{"compound": "(10-1) As3SbSe6 surface", "space_group": "P2_1/m", "system": "outermost layer Se, subsurface Sb, Se and AsSe, from the bulk band edges", "method": "HSE06", "ionization potential [eV]": 5.16}